Computed values

[DFT-LDA] SiBiSe₃ (P3̄1m) (remark: without LO-TO splitting): highest zone-center phonon = 542 cm⁻¹